At the AM05 level, a Te substitutional on P (Te_P) (site 1 of 3) in Ca2Cu6P5 (#139) (x_Te = 20%) shows an electronic density of states near the Fermi level (within about 0.4 eV) of 0.293 states/eV per atom.
According to vdW-DF-cx, CuCrBr4 (#10) has an electronic density of states near the Fermi level (within about 0.4 eV) of 0.665 states/eV per atom, a spin polarisation of the electronic states near the Fermi level of 62.47 % and a maximum local spin moment of 3.105 μB.